Q: What does ωB97M-V//ωB97X-D3(BJ) give for NCO⁻ formation from SiH$_{2}$(NCO) by gas-phase DEA with loss of neutral SiH$_{2}$ (remark: not checked against measurements)?
A: The thermochemical threshold E$_{th}$(0 K) is 0.39 eV.